The reaction HCl(g) → HCl(surface, split or whole) on otherwise bare anatase TiO2(101) slab carrying 0.9 adsorbed HCl per nm² (1.16 nm² supercell) was studied in rev-vdW-DF2//r2SCAN+rVV10 (remark: not checked against measurements), where its coverage-averaged reaction energy, 0 → this coverage equals -0.90 eV.

Within r2SCAN+rVV10, the reaction 1/2 H2(g) → H(surface) on Si(111):H with one H on every top-layer Si atom, plus 6.9 adsorbed H per nm² (1.15 nm² supercell) (remark: this method missed its lab check on metals; a rebuilt layer, which a real surface needn't reach) is found to have a coverage-averaged reaction energy, 0 → this coverage of 0.13 eV and an incremental reaction energy, averaged from 5.2 per nm² up to this coverage of 0.23 eV.

Within PBE0-D3(BJ) on r2SCAN+rVV10 geometries, the reaction Si-CH3 + HF → Si-F + CH4 of one molecule with one Si-CH3 bond in amorphous SiC:H dielectric whose H atomic fraction is 42% (represented by Si40C44H60) (at one 1.88 Å bond picked for a low transition state, with the attacked Si bonded to 2 C and 2 Si, and the leaving C to 3 H and 1 Si at angles of 108°, 109° and 114° to the bond) (remark: barely checked against measurements; the glass is a bond-switching model; probably about 0.2 eV too low, to judge by coupled cluster on molecules) is found to have an ETS (vs. free gas + empty glass) of 1.35 eV and an activation barrier ΔE‡ referenced to the molecule's most stable precursor state at the bond of 1.53 eV.

the first transition state in the aqueous cleavage of the Si-N bond of SiH(NH2)2-NHSiH3 (a cluster model of hydrogen-rich nitride or polysilazane) by H3PO4 (3 further explicit waters, etchant at 1 mol/L, associative path; at this point: Si-O forms) was studied in B3LYP-D4/C-PCM, where its Si-N bond distance (bond to the leaving group) equals 1.707 Å, its abs(ν_imag) equals 84 1/cm, its r(Si–O, forming) equals 2.366 Å and its entering group–reaction centre–leaving group angle equals 79 deg.